Crystal  System  Theory  Remark  Desorption energy of the etch product [eV]
amorphous HfO2 with 6.7 F per nm²  reaction Hf(CO)2* + 4 F* → Hf vacancy + HfF4(CO)2(g) at a top Hf atom (originally bonded to 5 F and 1 O), 1.19 nm² cell  r2SCAN+rVV10  not checked against measurements; a state may be metastable; one patch of a glass that a learned potential made; the surface is metastable, as it has a lower form  3.96
α-AlF₃ (112̄0)  reaction Al(NMe2)* + 2 F* → Al vacancy + AlF2(NMe2)(g) at a top Al atom (originally bonded to 5 F), 1.39 nm² cell  HSE06-D3(BJ)//r2SCAN+rVV10  not checked against measurements  4.10